formula & symmetry & experiment & theory & remark & result \\
\hline
LiMgInO3 & Imm2 & - & HSE06 hybrid DFT & - & computed least direct gap 4.61 eV; computed band gap with spin-orbit coupling 4.27 eV \\
orthorhombic lanthanum dititanate (La$_2$Ti$_2$O$_7$) & Cmc2$_1$, orthorhombic & La2Ti2O7 (P21): optical gap 4.0 eV; La2Ti2O7 (monoclinic perovskite, P21): band gap 3.8 eV & HSE06 hybrid DFT & - & computed least direct gap 4.61 eV; computed band gap with spin-orbit coupling 4.43 eV \\
PbSe & Cmcm & PbSe (rocksalt, Fm-3m): smallest direct gap 0.29 eV (300 K) & HSE06 hybrid DFT & - & computed least direct gap 1.33 eV \\
Sr8Sb5Cl & I-4 & - & r2SCAN+rVV10 & - & computed least direct gap 1.30 eV \\
tetragonal In$_3$AgSb$_2$Te$_2$ & P-4m2, tetragonal & - & HSE06 hybrid DFT & - & computed least direct gap 0.44 eV; computed band gap with spin-orbit coupling 0.21 eV \\
monoclinic C$_6$N$_4$S$_2$Cl$_2$ & P2$_1$/c, monoclinic & - & HSE06 hybrid DFT & - & computed least direct gap 3.24 eV \\
orthorhombic K$_2$TeOF$_4$ & Cmcm, orthorhombic & - & HSE06 hybrid DFT & - & computed least direct gap 6.55 eV; computed band gap with spin-orbit coupling 6.36 eV \\
monoclinic RbBSe$_3$ & P2$_1$/c, monoclinic & - & HSE06 hybrid DFT & - & computed least direct gap 2.63 eV; computed band gap with spin-orbit coupling 2.52 eV \\
SrZn2O3 & Cmc21 & - & HSE06 hybrid DFT & - & computed least direct gap 3.30 eV \\
SrSm2S2F4 & I4/mmm & - & HSE06 hybrid DFT & 4f levels left out & computed least direct gap 2.60 eV; computed band gap with spin-orbit coupling 2.52 eV \\
tetragonal Zn$_2$AgBO$_4$ & I-4, tetragonal & - & HSE06 hybrid DFT & - & computed least direct gap 2.27 eV \\
BaSiTeO6 & P312 & - & r2SCAN meta-GGA & - & computed least direct gap 4.42 eV \\
tetragonal Tl$_4$GeI$_6$ & P4/mnc, tetragonal & - & HSE06 hybrid DFT & - & computed least direct gap 2.61 eV; computed band gap with spin-orbit coupling 1.95 eV \\
orthorhombic Al$_2$SrSe$_4$ & Cccm, orthorhombic & - & HSE06 hybrid DFT & - & computed least direct gap 4.07 eV; computed band gap with spin-orbit coupling 3.99 eV \\
tetragonal BeHg$_4$Te$_5$ & I-4, tetragonal & - & HSE06 hybrid DFT & - & computed least direct gap 0.70 eV \\
monoclinic AlNa$_3$Se$_3$ & P2$_1$/c, monoclinic & - & HSE06 hybrid DFT & - & computed least direct gap 3.68 eV; computed band gap with spin-orbit coupling 3.49 eV \\